DFT results

Compound; Space group; Case; Functional; Remark; Result
transfer of H from adsorbed Rh(Me-amd)(CO)2 to the surface, giving Rh(CH3NC(CH3)NCH2)(CO)2* and H*, on Rh(111) carrying 10.2 Si per nm²; -; 1.57 nm² cell, Me-amd: N,N'-dimethylacetamidinate; rev-vdW-DF2; "this method missed its lab check on clean surfaces' barriers; the surface itself rearranges"; activation barrier from the adsorbed reactant 1.41 eV
Pd 3-atom cluster supported on TiN(111) with a complete F layer occupying the next layer of N sites; -; lowest-energy geometry found, no chemical reaction with the support; RPBE; "the same calculation in r2SCAN+rVV10 missed its lab check; rests on an intact structure that is metastable against reacting with the surface; an idealized termination"; binding energy per atom against free atoms (positive if bound) 1.06 eV
2H-MoSe2 (P63/mmc) with Tc on 4.17% of the Mo sites (6.7×10²⁰ cm⁻³); -; bulk layered crystal, periodic array of neutral dopants, at the undoped r2SCAN+rVV10 lattice, site symmetry mm2, no spin-orbit coupling; LAK on r2SCAN+rVV10 geometries; "not checked against measurements; another form is close in energy, and other methods may prefer it; other states lie between the host-like edges"; calculated change in the band gap on doping (between the host-like band edges) -0.003 eV
C-type Y2O3; -; pair made of a hafnium substitutional on yttrium and hydrogen in an interstitial position, charge 0, C1 symmetry, local vibrational mode: the 2nd highest of 3; r²SCAN; -; "harmonic wavenumber 1109 cm-1; harmonic wavenumber (D in place of the defect's H) 798 cm-1"
ZnSe; F-43m; zinc vacancy in the selenium core of the 30° Shockley partial, Burgers vector 1/6⟨112⟩, line direction ⟨110⟩, glide plane (111), lowest-energy core found, one defect per 16.0 Å of line; dielectric-dependent r2SCAN hybrid on r2SCAN geometries; "the same calculation in r2SCAN missed its lab check in Si; the core shifts or is rebuilt, so it depends on the defects' spacing"; binding energy to the dislocation (positive if they attract, Fermi level at mid-gap, charge 0 at the core and -2 in the bulk) 0.64 eV
amorphous SiO2 on amorphous InGaZnO4 (model 2); -; "In atom (bonded to 4 O at 2.03 to 2.22 Å; 2.9 Å from the defect's centre; 5.7 Å into the amorphous InGaZnO4 from the other interface) at an O vacancy with added Cl (charge +1; 6.4 Å into the amorphous InGaZnO4 from the interface) in a stack"; HSE; "one small model of the interface; includes a wider rearrangement of the stack"; intrinsic-atomic-orbital (IAO) charge of In (ground state) 1.18 e
the reaction NiCl2* → NiCl* + Cl* on Si-terminated NiSi2(111) precovered with 15.6 Ni per nm²; -; 1.15 nm² cell; rev-vdW-DF2; this method puts whole depositions too far uphill; reaction energy (each species adsorbed separately) 0.33 eV
Hf(NMe2)4 adsorbed on hydroxylated tetragonal SrTiO3(001), SrO-ended, with 3.3 OH that bridge two Sr and 3.3 lattice OH per nm²; -; molecular adsorbate, areal density 0.83 nm⁻²; HSE06-D3//r2SCAN+rVV10; "not checked against measurements; the real surface's reconstruction is left out; the surface is metastable, as it has a lower form; a bond of the surface opens"; adsorption energy (negative if bound) -2.27 eV
amorphous Ta2O5 with 4.7 OH per nm²; -; etch step HF(g) → F (on 1 Ta) + H (on 1 OH) (HF splitting its H-F bond, starting over Ta and O), 1.27 nm² cell; r2SCAN+rVV10; "not checked against measurements; one patch of a glass that a learned potential made; the surface is metastable, as it has a lower form"; "adsorption energy before reaction (negative if bound) -1.05 eV; reaction energy (from the separated reactants to the product) -0.75 eV; energy of the same dissociation (from the separated reactants to its lowest product found, which may be bonded otherwise than in the equation) -1.27 eV"
RhAl; Pm-3m; under uniaxial tension along [111], all other stress components relaxed; r²SCAN; -; strain energy (at 15% tensile strain) 168.2 meV/atom
the aqueous oxidation of the Si-C bond of Si(OH)F2-CH3 (a cluster model of a low-k organosilicate) by H2O2 with F⁻; -; 3 further explicit waters, etchant at 1 mol/L, its parts already together, multistep oxidation; ωB97M-V/SMD//B3LYP-D4; "this method missed its lab check; probably too high, as this functional overestimates saddles with a long O-O bond"; "Gibbs energy barrier at 25 °C (largest rise from the reactants or any minimum reached first) 129.5 kJ/mol; log10 of the Eyring rate per bond in s⁻¹ (25 °C, 1 mol/L of preassociated etchant) -9.9"
F-43m InSb host with germanium incorporated at 1.56% of the antimony lattice positions (2.3×10²⁰ cm⁻³); -; non-SOC calculation, ordered array of charge-neutral dopants, undoped r2SCAN+rVV10 cell parameters; r²SCAN; not checked against measurements; "band velocity relative to the undoped band's (corrected for the array's band folding, at the Fermi surface) 0.99; spectral weight kept by the unfolded band (at the Fermi surface) 98 %; share of the band on Ge (at the Fermi surface) 1.6 %; share of the band on the replaced atom before doping (at the Fermi surface) 1.2 %"
gaseous CuF(hfac); -; name: fluoro(hexafluoroacetylacetonato)copper; ωB97M-V//ωB97X-D3(BJ); -; "C 2p share of the orbital emptied by vertical ionization 54 %; O 2p share of the orbital emptied by vertical ionization 39 %; root-mean-square radius of the orbital emptied by vertical ionization 1.7 Å"
OH-terminated α-cristobalite SiO2(101) with 4.9 single Si-OH groups per nm²; -; "band of the symmetric Hf-C stretch of CH bonded to two C and Hf (mixed with the skeletal bend at Hf bonded to five C and three O; one mode per cell) at the reacting site before the step O-Hf(C5H5)(OH)2* + H2O → O-Hf(OH)3* + CpH (earlier: HfCp(NMe2)3 binds at O-H and loses NMe2 as HNMe2, then H2O replaces the grafted group's NMe2 with OH, releasing HNMe2 (twice)), lateral cell size 1.6 nm²"; GGA-PBEsol; "not checked against measurements; less sure, as it couples to atoms that were held"; infrared intensity (per cell, field normal to the surface) 11 km/mol
cleavage of the Ge–Si bond by aqueous OH⁻ in the GeH2F-SiH3 cluster model of SiGe; -; 3 extra explicit H2O, [etchant] = 1 M, associative pathway; ωB97M-V/SMD//B3LYP-D4; this method missed its lab check; "electronic energy of the reactant complex relative to the separated reactants -24.2 kJ/mol; electronic energy of the first intermediate relative to the separated reactants (adduct) -78.1 kJ/mol; electronic energy of the second intermediate relative to the separated reactants (with the bond broken and a new group on the center) 17.4 kJ/mol; electronic energy of the third intermediate relative to the separated reactants (with the bond broken and a new group on the center) 12.9 kJ/mol; electronic energy of the fourth transition state relative to the separated reactants (H transfer) 30.1 kJ/mol; electronic energy of the product complex relative to the separated reactants -91.9 kJ/mol"
Si2H6 adsorbed at the bare (110) facet of InP; -; molecular adsorbate, areal density 0.68 nm⁻²; r2SCAN+rVV10; -; "shortest bond from adsorbate H to surface In 2.34 Å; largest change in Si-H bond length on adsorption 0.017 Å; largest change in Si-Si bond length on adsorption 0.011 Å"
zinc-blende InAs; F-43m; Sn on As's site, charge +1, 2 unpaired electrons, no free-carrier scattering, 1e20 defects/cm³, 300 K, relaxation-time approximation; HSE06 (partly with r2SCAN force constants) + T-matrix and Boltzmann transport; "the same calculation in r2SCAN missed its lab check on dopants that give free carriers; the defect's scattering is probably a little low; leaves out scattering by the defect's spin or reorientation; rough, as its electronic state depends on the k-points"; "phonon frequency (below which 50% of the heat is carried) 0.82 THz; phonon mean free path (below which 50% of the heat is carried) 460 nm"
Mg/Zr co-substituted Al0.75Sc0.25N in the layered hexagonal phase, kept flat, with cation-site fractions of 8.33% and 8.33%, respectively; -; 0 GPa, Al28Sc12Zr4Mg4N48 quasirandom supercell, single configuration; LDA; not checked against measurements; "lattice constant a 3.436 Å; lattice constant c 4.280 Å"
a-In-Zn-O (cation ratio In:Zn = 1:2); -; "O atom (bonded to 4 Zn; 3.03 Å from the defect) at interstitial H (charge -1; as a hydroxyl; nearest metals Zn at 2.2 Å, Zn at 2.5 Å, Zn at 2.6 Å, In at 2.8 Å and In at 2.9 Å)"; r²SCAN; "such values missed their lab check; a learned potential made the glass; it may ionize in a larger cell; metals trap two of the electrons, and in HSE06 such forms are almost never as stable as charge +1"; "quadrupole coupling C_Q of ¹⁷O 1.78 MHz; field-gradient asymmetry η 0.45"
clean Au(111); -; gain peak (mostly the symmetric C-H stretch of CH3 bonded to Si) in the infrared difference spectrum (after less before, reacting groups only, field normal to the surface, 20 cm-1 line width) of the step SiMe3(NMe2) → SiMe3* + NMe2*, lateral cell size 1.2 nm²; r2SCAN+rVV10; "not checked against measurements; the real surface's full reconstruction is left out; the product may have lower forms"; infrared intensity gained (per cell, as that of one line of the same height) 39 km/mol
a-In-Zn-O (cation ratio In:Zn = 5:1); -; "In atom (bonded to 5 O; 3.79 Å from the defect) at an O vacancy (charge 0; the missing O was bonded to 3 In; nearest metals In at 1.7 Å, In at 1.8 Å, In at 2.1 Å, In at 3.5 Å and In at 3.8 Å)"; r²SCAN; "not checked against measurements; a learned potential made the glass; it may ionize in a larger cell; with the core hole its sign may differ"; "initial-state In 1s binding-energy shift (relative to its element's mean in the defect-free film) -0.29 eV; initial-state In 1s binding-energy shift (relative to the same atom without the defect) 0.06 eV"
Sr- and Ta-codoped o-ZrO2 (Pca2₁), Sr at 6.25% and Ta at 12.5% of the cation sublattice; -; 0 GPa, Zr26Ta4Sr2O64 quasirandom supercell, single configuration; r2SCAN+rVV10; not checked against measurements; "Hill bulk modulus 195 GPa; Hill shear modulus 95 GPa"
reaction Mo(N(CH3)2)4* → Mo(CH3NCH2)(N(CH3)2)3* + H* on Si-terminated tetragonal MoSi2(112) precovered with 19.4 Mo per nm²; -; simulation cell of 1.65 nm² in the surface plane; rev-vdW-DF2; "this method missed its lab check on clean surfaces' barriers; the clean surface was searched harder than the layer; the clean surface's value is doubtful"; energy of the transition state less that on the clean surface, both relative to the gas -2.92 eV
aqueous-phase Si–N bond scission by F⁻/NH4⁺ in the SiN_x model cluster Si(NH2)(OH)2-NH2; -; extra explicit H2O: 3, etchant: 1 mol/L, preassociated, mechanism: associative; PBE0-D3(BJ)/SMD//B3LYP-D4; "this method missed its lab check; the change with temperature is unreliable; ωB97M-V's Si-N barriers are far below those from measured etch rates"; log10 of the Eyring rate per bond in s⁻¹ (80 °C, 1 mol/L of preassociated etchant) 5.3
Ti_Sc at the Σ3 (112)[1-10] STGB in L1₂ Al3Sc; -; number of solute atoms per unit GB area = 0.61 nm⁻²; r²SCAN; not checked against measurements; segregation energy from the same sort of site in bulk Al3Sc (negative if bound) (most stable site) -0.45 eV
surface decomposition of SiF2CH3* to SiFCH3* + F* on the Si termination of Mo5Si3(110); -; -; rev-vdW-DF2; not checked against measurements; reaction energy (each species adsorbed separately) 0.13 eV
A-La2O3; -; titanium substitutional on lanthanum, total magnetic moment 1 μB for q = 0 and 0 μB for q = -1, metastable configuration at q = -1; HISS; "a lower electronic state was found; such values missed their lab check"; vertical photoionization energy (electron release from charge -1) 1.36 eV
bare rutile TiO2(110); -; recoil ejection of O from the surface, kick along the outward normal to the O atom, which has 3 O-Ti bonds to the surface and lies 1.11 Å below the highest atom, 1.15 nm² cell at 0 K; r²SCAN; not checked against measurements; frozen-atom removal energy (to take neutral O far away with every atom frozen) 8.98 eV
amorphous In-Zn oxide (In:Zn = 2:1); -; O atom (bonded to 3 In and 1 Zn at 2.03 to 2.21 Å), defect-free, quenched sample 3; r²SCAN; "such values missed their lab check; a learned potential made the glass"; "quadrupole coupling C_Q of ¹⁷O -2.36 MHz; field-gradient asymmetry η 0.81"
orthorhombic-phase Hf0.5Zr0.5O2 with TiN(111) top and bottom electrodes; -; "N atom (bonded to 3 Ti at 2.13 to 2.16 Å and 2 Zr at 2.17 to 2.28 Å; 2.9 Å from the defect's centre; 1.3 Å outside the electrode's outer plane that the polarization points towards) at F on O's site (1.1 Å outside the electrode's outer plane that the polarization points towards) in a stack"; LAK ΔSCF on r2SCAN geometries; "atoms' shifts narrowly missed their lab check; one small model of the interface; includes a wider rearrangement of the stack; atoms move off their sites; the stack's own moments are left out"; "core-level N 1s binding energy (from the Fermi level, calibrated to one measured line) 396.74 eV; core-level N 1s binding-energy shift (relative to the mean line inside the electrode without the defect) -0.25 eV"
substitutional nitrogen impurity (N_O) in an amorphous oxide of Ga and Zn in the atomic ratio 1:2; -; -; HSE; "a learned potential made the glass; not checked against measurements, and a related check on crystals missed; a single hole may be bound too weakly"; standard deviation over sites of the effective correlation energy U 0.54 eV
HfZrO4; Pc; pair made of a nitrogen substitutional on oxygen and an oxygen vacancy defect, polar orthorhombic phase, Hf and Zr in alternate (001) planes, charge 0, spin 1/2, on the O site with 1 Hf and 2 Zr at a mean 2.11 Å and the O site with 2 Hf and 2 Zr at a mean 2.19 Å, about C1 symmetry, nucleus: Hf with 6 O at 2.06 to 2.27 Å and 1 N at 2.15 Å, 6.39 Å from the atom with the most spin; PBEsol on HSE06 geometries; -; net spin on the atom (in its Voronoi cell) 0.012 electrons